FeB-type titanium monosilicide (space group Pnma, #62) was studied in rev-vdW-DF2, where its density of states within about 0.2 eV of the Fermi level equals 0.300 states/eV per atom.